Computed values

Compound, System, Theory, Remark, Result
amorphous SiO2 with a surface OH density of 4.1 nm⁻², "band of the symmetric C-H stretch of CH3 bonded to N (2 modes per cell) at the reacting site before the step O-H* + (O)2Hf(NEtMe)2* → (O)3Hf(NEtMe)* + HNEtMe (earlier: Hf(NEtMe)4 binds at O-H and loses NEtMe as HNEtMe, then the grafted group loses NEtMe as HNEtMe to another O-H), cell covering 1.5 square nanometres", r2SCAN+rVV10, "one small patch, and a learned potential made the glass", average length of the stretching bonds 1.099 Å; longitudinal interatomic force constant (Cartesian IFC) of the bond 28.1 eV/Å²
clean Ru(0001), "band of the C-C stretch of CH3 bonded to C (2 modes per cell) at the reacting site after the step ZnEt* → Zn* + Et* (earlier: ZnEt2 dissociates at its bond to Et), cell covering 1.0 square nanometres", rev-vdW-DF2, the product may have lower forms, average length of the stretching bonds 1.541 Å
Ge(111):H with one H on every atop site, "band of the symmetric Mo-O stretch of O bonded to Mo (one mode per cell) at the reacting site after the step Ge-H* + MoO2Cl2 → Ge-MoO2Cl* + HCl, cell covering 1.2 square nanometres", PBEsol, the product may have lower forms, average length of the stretching bonds 1.691 Å
"W(110), with half a layer of O in threefold hollows (2×1)", "band of the C-H stretch of CH3 bonded to N (mixed with the symmetric C-H stretch of CH3 bonded to Si; the higher in wavenumber of 2 such; one mode per cell) at the reacting site after the step SiMe3(NMe2) → SiMe3* + NMe2*, 1.1 nm² cell", rev-vdW-DF2, the product may have lower forms, average length of the stretching bonds 1.106 Å
Si(110) surface with all other sites capped by H, "band of the Si-H stretch of SiH3 bonded to Si (the lower in wavenumber of 2 such; 2 modes per cell) at the reacting site after the step SiH3CH3(g) → SiH3* + CH3* (at two bonded surface atoms (bare Si and bare Si)), cell covering 1.3 square nanometres", PBEsol, the product may have lower forms, average length of the stretching bonds 1.502 Å
(0001) surface of β-Si3N4 bearing 6.0 NH2 and 6.0 NH per square nanometer, "band of the symmetric N-H stretch of weakly hydrogen-bonded NH2 bonded to Si (one mode per cell) at the reacting site after the step N-H* + Hf(NMe2)4 → N-Hf(NMe2)3* + HNMe2, cell covering 1.5 square nanometres", r2SCAN+rVV10, the product may have lower forms, average length of the stretching bonds 1.011 Å; longitudinal interatomic force constant (Cartesian IFC) of the bond 41.9 eV/Å²; HB length (H...N) 2.34 Å
clean Mo(110), "band of the antisymmetric Mo-O stretch of O bonded to C and three Mo (mixed with the skeletal bend at Mo bonded to 10 Mo and O; one mode per cell) at the reacting site before the step OMe* + H* → MeOH (earlier: MeOH dissociates at a bond to H), cell covering 1.1 square nanometres", rev-vdW-DF2, -, average length of the stretching bonds 2.212 Å
clean Co(0001), "band of the symmetric Co-Cl stretch of Cl bonded to three Co (mixed with the motion of the slab's own bonds; one mode per cell) at the reacting site after the step MoO2Cl2 → MoO2Cl* + Cl*, cell covering 0.8 square nanometres", rev-vdW-DF2, the product may have lower forms, average length of the stretching bonds 2.329 Å
clean alpha-Al2O3 (0001), "band of the symmetric Mo-F stretch of F bonded to Mo (mixed with the Al-O stretch of O bonded to three Al and Mo; one mode per cell) at the reacting site after the step MoF6 → MoF5* + F*, cell covering 1.4 square nanometres", PBEsol, the product may have lower forms, average length of the stretching bonds 1.844 Å
hydroxylated (0001) surface of hexagonal La2O3 with 10.0 OH groups per square nanometer, "band of the Hf-O stretch of O bonded to Hf and three La (mixed with the La-O stretch of O bonded to Hf and three La; one mode per cell) at the reacting site before the step O-HfCl3* + H2O → O-HfCl2(OH)* + HCl (earlier: HfCl4 binds at O-H and loses Cl as HCl), cell covering 1.2 square nanometres", rev-vdW-DF2, one of several forms of this termination, average length of the stretching bonds 1.964 Å
clean Ir(111), "band of the C-C stretch of CH2 bonded to C and Ir (one mode per cell) at the reacting site after the step Ru(EtCp)2 → C14H17Ru* + H* (Ru(EtCp)2 dissociates at a C-H bond of an ethyl's CH3), cell covering 1.0 square nanometres", PBEsol, the product may have lower forms, average length of the stretching bonds 1.524 Å
clean Cu(111), "band of the antisymmetric Cu-O stretch of O bonded to three Cu (2 modes per cell) at the reacting site after the step MoO2Cl2 → MoOCl2* + O*, cell covering 0.9 square nanometres", rev-vdW-DF2, the product may have lower forms, average length of the stretching bonds 1.886 Å
clean AlAs(110), "band of the C-C stretch of CH3 bonded to C (the lower in wavenumber of 2 such; one mode per cell) at the reacting site after the step AsH2C(CH3)3(g) → AsHC(CH3)3* + H* (at two bonded surface atoms (bare Al and bare As)), 1.4 nm² cell", rev-vdW-DF2, the product may have lower forms, average length of the stretching bonds 1.529 Å
AlN(10-10) surface with each top-layer Al capped by one OH and each top-layer N by one H, "band of the O-H stretch of OH bonded to Al (one mode per cell) at the reacting site after the step O-H* + MoO2Cl2 → O-MoO2Cl* + HCl, cell covering 0.9 square nanometres", PBEsol, the product may have lower forms, average length of the stretching bonds 0.971 Å
amorphous InGaZnO4 with a surface OH density of 6.9 nm⁻², "band of the symmetric Si-Cl stretch of Cl bonded to Si (mixed with the skeletal bend at Si bonded to two Cl, O and Si; Si-Si stretch of Si bonded to three Cl and Si; the 3rd highest in wavenumber of 3 such; one mode per cell) at the reacting site after the step O-H* + Si2Cl6 → O-Si(SiCl3)Cl2* + HCl (SiCl3 = trichlorosilyl), cell covering 1.2 square nanometres", r2SCAN+rVV10, "one small patch, and a learned potential made the glass; the product may have lower forms", average length of the stretching bonds 2.054 Å; longitudinal interatomic force constant (Cartesian IFC) of the bond 14.1 eV/Å²; relative contribution of the named vibration to the band 45 %
hydroxyl-terminated monoclinic HfO2(-111) with 2.3 terminal and 2.3 bridged OH per nm², "band of the antisymmetric C-H stretch of CH2 bonded to two C (one mode per cell) at the reacting site after the step O-H* + Ru(EtCp)(dmpd) → O-Ru(EtCp)* + Hdmpd (dmpd = 2,4-dimethylpentadienyl), cell covering 1.3 square nanometres", rev-vdW-DF2, the product may have lower forms, average length of the stretching bonds 1.105 Å
GaAs(110) surface with each top-layer Ga capped by one OH and each top-layer As by one H, "band of the Ga-O stretch of OH bonded to Ga (4 modes per cell) at the reacting site before the step O-H* + SiMe3(NMe2) → O-SiMe3* + HNMe2, cell covering 1.4 square nanometres", rev-vdW-DF2, -, average length of the stretching bonds 1.837 Å